1. amorphous indium-zinc oxide (1:1 In:Zn), O atom (bonded to 2 In and 2 Zn; 3.93 Å from the defect) at interstitial H (charge +1; as a hydroxyl; nearest metals Zn at 2.2 Å, In at 2.6 Å, In at 2.7 Å, In at 2.7 Å and In at 2.9 Å): LAK on r²SCAN geometries (remark: such values missed their lab check; a learned potential made the glass) C_Q(¹⁷O) 1.91 MHz
2. amorphous gallium-zinc oxide (1:1 Ga:Zn), O atom (bonded to 2 Ga and 1 Zn; 3.21 Å from the defect) at an O vacancy (charge +2; the missing O was bonded to 2 Ga and 1 Zn; nearest metals Ga at 1.8 Å, Zn at 2.5 Å, Ga at 2.6 Å, Ga at 2.7 Å and Ga at 3.4 Å): DFT (r2SCAN) (remark: such values missed their lab check; a learned potential made the glass; includes a lasting rearrangement of the glass) C_Q(¹⁷O) 4.65 MHz, quadrupole asymmetry parameter η 0.39
3. amorphous phase of In-Ga-Zn-O with 5:1:3 cation stoichiometry, O atom (bonded to 3 In; 2.87 Å from the defect) at interstitial H (charge -1; as H on metal; nearest metals In at 1.8 Å, In at 1.9 Å, Zn at 2.7 Å, Zn at 3.4 Å and In at 3.4 Å): HSE06 on r²SCAN geometries (remark: such values missed their lab check; a learned potential made the glass; usually not the lowest form at this charge; includes a lasting rearrangement of the glass) C_Q(¹⁷O) 4.18 MHz
4. amorphous indium-zinc oxide (1:2 In:Zn), O atom (bonded to 1 In and 3 Zn; to 2 In and 2 Zn without the defect; 2.00 Å from the defect) at an O vacancy (charge +2; the missing O was bonded to 5 Zn; nearest metals Zn at 2.0 Å, Zn at 2.1 Å, Zn at 2.1 Å, Zn at 2.5 Å and Zn at 2.5 Å): LAK on r²SCAN geometries (remark: such values missed their lab check; a learned potential made the glass; includes a lasting rearrangement of the glass; the sign means little, as η is near 1) C_Q(¹⁷O) -2.16 MHz
5. amorphous gallium-zinc oxide (2:1 Ga:Zn), O atom (neighbours Ga at 1.86 Å (which has 4 O), Ga at 1.89 Å (4 O), Ga at 2.00 Å (4 O); 2.58 Å from the defect) at an O vacancy holding one H (charge +1; as H on metal; the missing O was bonded to 2 Ga and 1 Zn; nearest metals Ga at 1.7 Å, Zn at 1.8 Å, Ga at 3.0 Å, Zn at 3.3 Å and Ga at 3.5 Å): LAK on r²SCAN geometries (remark: such values missed their lab check; a learned potential made the glass) C_Q(¹⁷O) 5.04 MHz, quadrupole asymmetry parameter η 0.13
6. amorphous indium-gallium oxide (1:5 In:Ga), O atom (bonded to 1 In and 2 Ga; 3.02 Å from the defect) at an O vacancy holding one H (charge +1; as H on metal; the missing O was bonded to 1 In and 2 Ga; nearest metals Ga at 1.6 Å, In at 2.3 Å, Ga at 2.7 Å, Ga at 2.9 Å and Ga at 3.2 Å): DFT (r2SCAN) (remark: such values missed their lab check; a learned potential made the glass; includes a lasting rearrangement of the glass) C_Q(¹⁷O) 5.04 MHz, quadrupole asymmetry parameter η 0.72
7. amorphous indium-zinc oxide (5:1 In:Zn), O atom (bonded to 2 In and 1 Zn; 3.74 Å from the defect) at an O vacancy (charge +2; the missing O was bonded to 3 In and 1 Zn; nearest metals In at 2.2 Å, In at 2.3 Å, Zn at 2.7 Å, In at 2.7 Å and In at 3.4 Å): LAK on r²SCAN geometries (remark: such values missed their lab check; a learned potential made the glass) C_Q(¹⁷O) 4.26 MHz
8. amorphous indium-zinc oxide (2:1 In:Zn), O atom (of a hydroxyl; neighbours In at 2.27 Å (which has 6 O), In at 2.31 Å (4 O), In at 2.32 Å (6 O); H at 0.983 Å; 0.98 Å from the defect) at interstitial H (charge -1; as a hydroxyl; nearest metals Zn at 2.4 Å, In at 2.6 Å, In at 2.7 Å, Zn at 2.8 Å and In at 2.9 Å): LAK on r²SCAN geometries (remark: such values missed their lab check; a learned potential made the glass; it may ionize in a larger cell; metals trap two of the electrons, and in HSE06 such forms are almost never as stable as charge +1; includes a lasting rearrangement of the glass) C_Q(¹⁷O) -5.27 MHz, quadrupole asymmetry parameter η 0.47
9. amorphous In-Ga oxide (In:Ga = 1:2), O atom (bonded to 3 Ga at 1.81 to 1.97 Å) (the lower in coupling of 2 such), defect-free, quenched sample 4: DFT (r2SCAN) (remark: such values missed their lab check; a learned potential made the glass) C_Q(¹⁷O) 5.31 MHz, quadrupole asymmetry parameter η 0.85
10. amorphous In-Ga oxide (In:Ga = 2:1), O atom (bonded to 3 In and 1 Ga; to 2 In and 1 Ga without the defect; 2.42 Å from the defect) at interstitial H (charge -1; as H on metal; nearest metals In at 1.9 Å, In at 1.9 Å, Ga at 2.3 Å, In at 3.2 Å and Ga at 3.3 Å): HSE06 on r²SCAN geometries (remark: such values missed their lab check; a learned potential made the glass; usually not the lowest form at this charge) C_Q(¹⁷O) -2.69 MHz
11. amorphous phase of In-Ga-Zn-O with 1:4:1 cation stoichiometry, O atom (bonded to 3 Ga; 1.65 Å from the defect) at an O vacancy (charge +2; the missing O was bonded to 2 Ga and 1 Zn; nearest metals Ga at 1.6 Å, Ga at 2.4 Å, Zn at 2.7 Å, Ga at 3.0 Å and Ga at 3.5 Å): DFT (r2SCAN) (remark: such values missed their lab check; a learned potential made the glass; includes a lasting rearrangement of the glass) C_Q(¹⁷O) 6.37 MHz, quadrupole asymmetry parameter η 0.49
12. amorphous phase of In-Ga-Zn-O with 2:3:1 cation stoichiometry, O atom (bonded to 1 Ga and 3 Zn; 3.30 Å from the defect) at an O vacancy (charge +2; the missing O was bonded to 2 Ga and 1 Zn; nearest metals Ga at 1.7 Å, Ga at 2.3 Å, Zn at 2.5 Å, Ga at 3.4 Å and Zn at 3.7 Å): HSE06 on r²SCAN geometries (remark: such values missed their lab check; a learned potential made the glass; includes a lasting rearrangement of the glass; the sign means little, as η is near 1) C_Q(¹⁷O) -2.17 MHz